Computed values

According to HISS, chromium replacing nickel in spinel Ni₂GeO₄ (1-in-8 replacement) has a calculated gap between filled and empty levels of 0.292 eV, a net spin moment of the cell of 18 μB and a largest spin moment on one atom of 3.288 μB.
According to HSE06, a neutral germanium-on-cobalt antisite defect in TiIrCoGe (I4̄m2) (32-atom host supercell) has a calculated gap between filled and empty levels of 0.000 eV.
At the HSE06 level, In₈P₅Sb₃ (Cm) shows a calculated gap between filled and empty levels of 0.030 eV.
According to r2SCAN, NaHgPbSb (F4̄3m) has a calculated gap between filled and empty levels of 0.137 eV.
According to HSE06, a neutral Se-on-S antisite in Hg4SSe3 (Pmm2) (32-atom cell) has a calculated gap between filled and empty levels of 0.043 eV.
According to r2SCAN, Sb substituting for Sn (site 1 of 2) in MgPbSn2Te4 (P2/m) (1 in 8) has a calculated gap between filled and empty levels of 0.000 eV.
At the r2SCAN level, molybdenum replacing niobium (site 4 of 4) in Ta₂Nb₆AsP₇ (Amm2) (1-in-12 replacement) shows a calculated gap between filled and empty levels of 0.000 eV.
At the PBEsol level, silicon replacing antimony (8-fold site) in RbSb (P2₁/c) (1-in-16 replacement) shows a calculated gap between filled and empty levels of 0.176 eV.